DFT results

We ran rev-vdW-DF2 on gaseous SnC2H6S in the saturated vapor over solid Sn3(Me)6S3 (molecular crystal, space group P21/c, 8 formula units per primitive cell) (remark: this method missed its lab check on differences between like compounds; melting and decomposition are ignored; this method overstates metal-organics' vapor pressures, on average over tenfold; this functional's sublimation energies depend on the pseudopotentials) and found that its mole fraction at the temperature giving a vapor pressure of 1 Torr is 4.1e-14.
We ran LAK with a full core hole on r2SCAN geometries on an O atom (neighbours Ga at 1.84 Å (which has 4 O), Zn at 2.00 Å (4 O), In at 2.14 Å (6 O), In at 2.36 Å (6 O)) in a-InGaZnO (In:Ga:Zn = 2:1:3) (defect-free, melt-quenched sample 5, broadened by 1 eV, energy scale aligned to the experimental peak of ZnO) (remark: such values missed their lab check; a learned potential made the glass) and found that its O K-edge absorption threshold (taken at a cross-section of 0.25 Mb) is 532.25 eV, its O K-edge XAS centroid (528–548 eV) is 538.37 eV, its energy of the 1st of 3 peaks in the oxygen K-edge X-ray absorption spectrum is 534.1 eV, its energy of the 2nd of 3 maxima in the oxygen K-edge X-ray absorption spectrum is 537.9 eV and its energy of the 3rd of 3 peaks in the O K-edge XAS spectrum is 540.9 eV.